{"formula": "monoclinic MgAuAg3", "sg": "C2/c, #15", "case": "Li_Mg center, substitution level 1/6", "xc": "HSE", "average DOS within approximately ±0.4 eV of the Fermi level [states/eV per atom]": 0.229}
{"formula": "Ni2SnSb", "sg": "P-6m2", "case": "neutral Sb vacancy, 32-atom cell", "xc": "AM05", "average DOS within approximately ±0.4 eV of the Fermi level [states/eV per atom]": 0.543}
{"formula": "WPt12", "sg": "Im-3", "case": "neutral H interstitial, 26-atom cell", "xc": "r2SCAN+SOC", "average DOS within approximately ±0.4 eV of the Fermi level [states/eV per atom]": 0.922}
{"formula": "tetragonal Mg2Rh4SnGe", "sg": "P4/mmm, #123", "case": "C_i^{×} center, supercell size: 32 atoms", "xc": "r²SCAN", "average DOS within approximately ±0.4 eV of the Fermi level [states/eV per atom]": 0.470}
{"formula": "Nb3Rh", "sg": "Pm-3n", "case": "W substituting for Nb, 16.7% W", "xc": "r²SCAN", "average DOS within approximately ±0.4 eV of the Fermi level [states/eV per atom]": 0.904}
{"formula": "hexagonal Zr4SnC2As", "sg": "P-6m2, #187", "xc": "r²SCAN", "average DOS within approximately ±0.4 eV of the Fermi level [states/eV per atom]": 0.339}
{"formula": "trigonal TaNbSi3C5", "sg": "P3m1, #156", "case": "Li_i^{×} center, supercell size: 40 atoms", "xc": "GGA-PBEsol", "average DOS within approximately ±0.4 eV of the Fermi level [states/eV per atom]": 0.324}
{"formula": "Zr4TiC5", "sg": "C2/m", "case": "Na substituting for Zr (site 1 of 2), 1 in 12", "xc": "GGA-PBEsol", "average DOS within approximately ±0.4 eV of the Fermi level [states/eV per atom]": 0.306}
{"formula": "Pt2Si", "sg": "P-62m", "case": "Al substituting for Pt (11-fold site), 8.33% Al", "xc": "r²SCAN", "average DOS within approximately ±0.4 eV of the Fermi level [states/eV per atom]": 0.202}
{"formula": "trigonal NbW3Se7Te", "sg": "P3m1, #156", "case": "V_Se^{×} center (site 4 of 7), supercell size: 48 atoms", "xc": "GFN1-xTB (tight binding)", "average DOS within approximately ±0.4 eV of the Fermi level [states/eV per atom]": 0.374}
{"formula": "V2Zn3HgGa2", "sg": "Fmmm", "xc": "r2SCAN+SOC", "average DOS within approximately ±0.4 eV of the Fermi level [states/eV per atom]": 0.378, "alloy formation enthalpy from the P4/mmm parent compounds VZn2Ga and VHg2Ga [meV atom⁻¹]": 28.42}
{"formula": "SrMgPdZn", "sg": "R3m", "xc": "HSE", "average DOS within approximately ±0.4 eV of the Fermi level [states/eV per atom]": 0.425}
{"formula": "rhombohedral LaCuO3", "sg": "R-3c, #167", "case": "Lu_La center, substitution level 1/8", "xc": "MS1", "average DOS within approximately ±0.4 eV of the Fermi level [states/eV per atom]": 0.244}
{"formula": "cubic BaPt2", "sg": "Fd-3m, #227", "case": "Cu_Pt center, substitution level 1/16", "xc": "GGA-PBEsol", "average DOS within approximately ±0.4 eV of the Fermi level [states/eV per atom]": 0.470}
{"formula": "orthorhombic Hf2Zn3In", "sg": "Fmmm, #69", "case": "In_Hf^{×} center (next to 2 Hf, 2 In and 10 Zn), supercell size: 36 atoms", "xc": "r2SCAN+rVV10+SOC", "average DOS within approximately ±0.4 eV of the Fermi level [states/eV per atom]": 0.414}
{"formula": "rhombohedral MgZr3Rh4", "sg": "R-3m, #166", "case": "Mg_Rh^{×} center (14-fold site), supercell size: 32 atoms", "xc": "HSE", "average DOS within approximately ±0.4 eV of the Fermi level [states/eV per atom]": 0.556}
{"formula": "monoclinic Pt2SnSb3", "sg": "Pm, #6", "xc": "GGA-PBEsol", "average DOS within approximately ±0.4 eV of the Fermi level [states/eV per atom]": 0.269, "G_H [GPa]": 46.76, "E_Hill [GPa]": 123.1, "Poisson's ratio (Hill)": 0.316}
{"formula": "φ-AgIn2", "case": "Y_In center, substitution level 1/16", "xc": "HSE", "average DOS within approximately ±0.4 eV of the Fermi level [states/eV per atom]": 0.338}
{"formula": "tetragonal ZrTiV4Ge4", "sg": "P4/m, #83", "xc": "r2SCAN+rVV10", "average DOS within approximately ±0.4 eV of the Fermi level [states/eV per atom]": 0.543}
{"formula": "Ag2CuAl", "sg": "C2/m", "xc": "GGA-PBEsol", "average DOS within approximately ±0.4 eV of the Fermi level [states/eV per atom]": 0.311}
{"formula": "HfNi2Si2", "sg": "I4/mmm", "xc": "r²SCAN", "average DOS within approximately ±0.4 eV of the Fermi level [states/eV per atom]": 0.529}
{"formula": "rhombohedral Si2GeSn", "sg": "R-3m, #166", "case": "P_Si center (next to 1 Si and 3 Sn), substitution level 1/16", "xc": "r²SCAN", "average DOS within approximately ±0.4 eV of the Fermi level [states/eV per atom]": 0.179}
{"formula": "tetragonal Zr2RuPt3Si4", "sg": "P-4m2, #115", "xc": "r2SCAN+D3(BJ)-ATM", "average DOS within approximately ±0.4 eV of the Fermi level [states/eV per atom]": 0.319}
{"formula": "monoclinic Y2Zn5Si", "sg": "P21/m, #11", "xc": "HSE", "average DOS within approximately ±0.4 eV of the Fermi level [states/eV per atom]": 0.293}